* neutral Mg atom interacting with a neutral Se atom in vacuum, lowest electronic state found, spin-unrestricted: scalar-relativistic CCSD(T) (remark: unlike r2SCAN's) net number of unpaired spins (0.3 Å apart) 0.00
* an isolated pair of neutral Cu and Ge atoms, lowest electronic state found, spin-unrestricted: scalar-relativistic LDA (remark: unlike r2SCAN's) net number of unpaired spins (1.4 Å apart) 1
* neutral Co atom interacting with a neutral Cu atom in vacuum, lowest electronic state found, spin-unrestricted: scalar-relativistic r²SCAN net number of unpaired spins (0.25 Å apart) 4, net number of unpaired spins (0.3 Å apart) 0.00, net number of unpaired spins (0.35 Å apart) 0.00, net number of unpaired spins (0.4 Å apart) 2, net number of unpaired spins (0.45 Å apart) 0.00, net number of unpaired spins (0.5 Å apart) 2
* an isolated pair of neutral As and Au atoms, lowest electronic state found, spin-unrestricted: scalar-relativistic r²SCAN net number of unpaired spins (0.35 Å apart) 2, net number of unpaired spins (0.4 Å apart) 0.00, net number of unpaired spins (0.45 Å apart) 0.00, net number of unpaired spins (0.5 Å apart) 0.00, net number of unpaired spins (0.6 Å apart) 0.00, net number of unpaired spins (0.7 Å apart) 0.00
* neutral Ca atom interacting with a neutral W atom in vacuum, lowest electronic state found, spin-unrestricted: scalar-relativistic r²SCAN (remark: spin-contaminated, so the true ground state's may differ) net number of unpaired spins (1.4 Å apart) 0.00, net number of unpaired spins (1.5 Å apart) 0.00, net number of unpaired spins (1.6 Å apart) 0.00, net number of unpaired spins (1.8 Å apart) 0.00, net number of unpaired spins (2.2 Å apart) 4
* neutral Ca atom interacting with a neutral Ga atom in vacuum, lowest electronic state found, spin-unrestricted: scalar-relativistic PBE0 (remark: unlike r2SCAN's) net number of unpaired spins (1 Å apart) 1, net number of unpaired spins (2.6 Å apart) 1
* neutral Kr atom interacting with a neutral Re atom in vacuum, lowest electronic state found, spin-unrestricted: scalar-relativistic r²SCAN net number of unpaired spins (2.4 Å apart) 5, net number of unpaired spins (2.6 Å apart) 5, net number of unpaired spins (2.8 Å apart) 5, net number of unpaired spins (3 Å apart) 5, net number of unpaired spins (3.25 Å apart) 5, net number of unpaired spins (3.5 Å apart) 5
* neutral O atom interacting with a neutral In atom in vacuum, lowest electronic state found, spin-unrestricted: scalar-relativistic r²SCAN net number of unpaired spins (0.2 Å apart) 1, net number of unpaired spins (0.25 Å apart) 1, net number of unpaired spins (0.3 Å apart) 1, net number of unpaired spins (0.35 Å apart) 1, net number of unpaired spins (0.4 Å apart) 1, net number of unpaired spins (0.45 Å apart) 1
* an isolated pair of neutral Be and Ni atoms, lowest electronic state found, spin-unrestricted: scalar-relativistic r²SCAN net number of unpaired spins (1.4 Å apart) 0.00, net number of unpaired spins (1.5 Å apart) 0.00, net number of unpaired spins (1.6 Å apart) 0.00
* neutral Si atom interacting with a neutral Se atom in vacuum, lowest electronic state found, spin-unrestricted: scalar-relativistic r²SCAN net number of unpaired spins (1.1 Å apart) 0.00, net number of unpaired spins (1.2 Å apart) 0.00, net number of unpaired spins (1.3 Å apart) 0.00, net number of unpaired spins (1.4 Å apart) 0.00, net number of unpaired spins (1.5 Å apart) 0.00, net number of unpaired spins (1.6 Å apart) 0.00
* neutral Mg atom interacting with a neutral I atom in vacuum, lowest electronic state found, spin-unrestricted: scalar-relativistic MP2 (remark: unlike r2SCAN's) net number of unpaired spins (0.5 Å apart) 1
* neutral He atom interacting with a neutral Ba atom in vacuum, lowest electronic state found, spin-unrestricted: scalar-relativistic r²SCAN net number of unpaired spins (1.1 Å apart) 2, net number of unpaired spins (1.2 Å apart) 0.00, net number of unpaired spins (1.3 Å apart) 0.00, net number of unpaired spins (1.4 Å apart) 0.00, net number of unpaired spins (1.5 Å apart) 0.00, net number of unpaired spins (1.6 Å apart) 0.00
* neutral B atom interacting with a neutral Lu atom in vacuum, lowest electronic state found, spin-unrestricted: scalar-relativistic MP2 (remark: less sure, as one determinant describes the pair poorly; unlike r2SCAN's) net number of unpaired spins (2 Å apart) 4
* an isolated pair of neutral Cl and Sc atoms, lowest electronic state found, spin-unrestricted: scalar-relativistic r²SCAN net number of unpaired spins (0.6 Å apart) 4, net number of unpaired spins (0.8 Å apart) 4, net number of unpaired spins (0.9 Å apart) 4, net number of unpaired spins (1 Å apart) 4, net number of unpaired spins (1.2 Å apart) 2, net number of unpaired spins (1.3 Å apart) 0.00
* neutral Nb atom interacting with a neutral Re atom in vacuum, lowest electronic state found, spin-unrestricted: scalar-relativistic r²SCAN net number of unpaired spins (0.35 Å apart) 0.00, net number of unpaired spins (0.4 Å apart) 2, net number of unpaired spins (0.45 Å apart) 2, net number of unpaired spins (0.5 Å apart) 2, net number of unpaired spins (0.6 Å apart) 2, net number of unpaired spins (0.7 Å apart) 2
* an isolated pair of neutral Ga and Sr atoms, lowest electronic state found, spin-unrestricted: scalar-relativistic Hartree-Fock (remark: unlike r2SCAN's) net number of unpaired spins (1.5 Å apart) 3, net number of unpaired spins (1.6 Å apart) 3
* neutral Zn atom interacting with a neutral Ba atom in vacuum, lowest electronic state found, spin-unrestricted: scalar-relativistic ωB97M-V (remark: unlike r2SCAN's) net number of unpaired spins (0.3 Å apart) 2, net number of unpaired spins (0.35 Å apart) 2, net number of unpaired spins (0.4 Å apart) 2, net number of unpaired spins (0.6 Å apart) 2, net number of unpaired spins (3 Å apart) 0.00, net number of unpaired spins (3.25 Å apart) 0.00
* neutral Co atom interacting with a neutral Mo atom in vacuum, lowest electronic state found, spin-unrestricted: scalar-relativistic MP2 (remark: less sure, as one determinant describes the pair poorly; unlike r2SCAN's) net number of unpaired spins (2 Å apart) 5
* neutral Kr atom interacting with a neutral Tc atom in vacuum, lowest electronic state found, spin-unrestricted: scalar-relativistic r²SCAN net number of unpaired spins (0.7 Å apart) 1, net number of unpaired spins (0.8 Å apart) 1, net number of unpaired spins (0.9 Å apart) 1, net number of unpaired spins (1 Å apart) 3, net number of unpaired spins (1.1 Å apart) 3, net number of unpaired spins (1.2 Å apart) 1
* neutral Ne atom interacting with a neutral Ti atom in vacuum, lowest electronic state found, spin-unrestricted: scalar-relativistic MP2 (remark: unlike r2SCAN's) net number of unpaired spins (0.125 Å apart) 0.00, net number of unpaired spins (0.2 Å apart) 2, net number of unpaired spins (1.8 Å apart) 2, net number of unpaired spins (2 Å apart) 2, net number of unpaired spins (2.2 Å apart) 2, net number of unpaired spins (2.4 Å apart) 2
* an isolated pair of neutral F and Cl atoms, lowest electronic state found, spin-unrestricted: scalar-relativistic r²SCAN net number of unpaired spins (0.1 Å apart) 2, net number of unpaired spins (0.125 Å apart) 2, net number of unpaired spins (0.15 Å apart) 2, net number of unpaired spins (0.2 Å apart) 2, net number of unpaired spins (0.25 Å apart) 2, net number of unpaired spins (0.3 Å apart) 2
* neutral Zr atom interacting with a neutral Ag atom in vacuum, lowest electronic state found, spin-unrestricted: scalar-relativistic r²SCAN net number of unpaired spins (2.4 Å apart) 3
* neutral V atom interacting with a neutral Cr atom in vacuum, lowest electronic state found, spin-unrestricted: scalar-relativistic r²SCAN (remark: spin-contaminated, so the true ground state's may differ) net number of unpaired spins (0.2 Å apart) 1, net number of unpaired spins (1.5 Å apart) 1, net number of unpaired spins (1.6 Å apart) 1, net number of unpaired spins (1.8 Å apart) 1
* neutral Mg atom interacting with a neutral Ni atom in vacuum, lowest electronic state found, spin-unrestricted: scalar-relativistic r²SCAN net number of unpaired spins (0.45 Å apart) 0.00, net number of unpaired spins (0.5 Å apart) 0.00, net number of unpaired spins (0.6 Å apart) 2, net number of unpaired spins (0.7 Å apart) 2, net number of unpaired spins (0.8 Å apart) 2, net number of unpaired spins (0.9 Å apart) 2
* an isolated pair of neutral V and I atoms, lowest electronic state found, spin-unrestricted: scalar-relativistic CCSD(T) (remark: unlike r2SCAN's) net number of unpaired spins (1.5 Å apart) 2, net number of unpaired spins (1.6 Å apart) 2
* an isolated pair of neutral Ar and Mo atoms, lowest electronic state found, spin-unrestricted: scalar-relativistic MP2 (remark: unlike r2SCAN's) net number of unpaired spins (1.1 Å apart) 0.00, net number of unpaired spins (1.2 Å apart) 0.00
* neutral Sc atom interacting with a neutral Br atom in vacuum, lowest electronic state found, spin-unrestricted: scalar-relativistic Hartree-Fock (remark: unlike r2SCAN's) net number of unpaired spins (0.9 Å apart) 2, net number of unpaired spins (1.3 Å apart) 0.00
* neutral Y atom interacting with a neutral Tl atom in vacuum, lowest electronic state found, spin-unrestricted: scalar-relativistic ωB97M-V (remark: unlike r2SCAN's) net number of unpaired spins (0.7 Å apart) 0.00, net number of unpaired spins (1.2 Å apart) 0.00, net number of unpaired spins (1.3 Å apart) 0.00, net number of unpaired spins (1.4 Å apart) 0.00
* an isolated pair of neutral P and Mn atoms, lowest electronic state found, spin-unrestricted: scalar-relativistic r²SCAN (remark: spin-contaminated, so the true ground state's may differ) net number of unpaired spins (1.8 Å apart) 4, net number of unpaired spins (2 Å apart) 4
* neutral Se atom interacting with a neutral Tl atom in vacuum, lowest electronic state found, spin-unrestricted: scalar-relativistic LDA (remark: unlike r2SCAN's) net number of unpaired spins (0.4 Å apart) 3, net number of unpaired spins (0.45 Å apart) 1
* an isolated pair of neutral H and Br atoms, lowest electronic state found, spin-unrestricted: scalar-relativistic r²SCAN net number of unpaired spins (1.2 Å apart) 0.00
* neutral B atom interacting with a neutral Cd atom in vacuum, lowest electronic state found, spin-unrestricted: scalar-relativistic CCSD(T) (remark: unlike r2SCAN's) net number of unpaired spins (0.35 Å apart) 1, net number of unpaired spins (0.5 Å apart) 1, net number of unpaired spins (0.9 Å apart) 1, net number of unpaired spins (1.5 Å apart) 1, net number of unpaired spins (1.6 Å apart) 1